Calculated properties

crystal; symmetry; functional; result
CdSe₂O₅; C2/c, no. 15; HSE06 hybrid DFT; "calculated least direct gap 4.75 eV; density 4.62 g/cm³; energy above competing phases -12 meV/atom"
GaGe₃C₃N; Pm, no. 6; HSE06 hybrid DFT; "calculated least direct gap 3.52 eV; calculated band gap with spin-orbit coupling 2.87 eV"
ZnIn2SeS3; P2/m; HSE06 hybrid DFT; calculated least direct gap 2.42 eV
beta-HgO₂; -; HSE06 hybrid DFT; calculated least direct gap 2.31 eV
Ge(TeO₃)₂; P2₁/c, no. 14; HSE06 hybrid DFT; "calculated least direct gap 5.45 eV; calculated band gap with spin-orbit coupling 5.30 eV"
ordered Sr₀.₇₅Ca₀.₂₅O; Pm3̄m, no. 221; HSE06 hybrid DFT; "calculated least direct gap 4.86 eV; calculated band gap with spin-orbit coupling 4.83 eV"
double perovskite La₂MgTiO₆; -; HSE06 hybrid DFT; "calculated least direct gap 5.01 eV; calculated band gap with spin-orbit coupling 4.99 eV; density 6.10 g/cm³; energy above competing phases -7 meV/atom"
Mg2GaSbO6; R3; HSE06 hybrid DFT; "calculated least direct gap 5.34 eV; calculated band gap with spin-orbit coupling 5.14 eV; density 5.31 g/cm³; energy above competing phases -1 meV/atom"
beryllium zinc tin arsenide BeZnSn₂As₄; I4̄2m, no. 121; HSE06 hybrid DFT; "calculated least direct gap 0.94 eV; calculated band gap with spin-orbit coupling 0.70 eV; density 5.35 g/cm³; energy above competing phases 4 meV/atom"
silver indium gallium oxide Ag₂InGaO₄; C2/m, no. 12; r2SCANh; "calculated least direct gap 2.08 eV; calculated band gap with spin-orbit coupling 1.62 eV; density 7.28 g/cm³; energy above competing phases 29 meV/atom"
Cu2ZnIn2S5; C2221; HSE06 hybrid DFT; "calculated least direct gap 1.53 eV; density 4.56 g/cm³; energy above competing phases 2 meV/atom"
Cr₂SiO₄; Fddd, no. 70; HSE06 hybrid DFT; calculated least direct gap 4.17 eV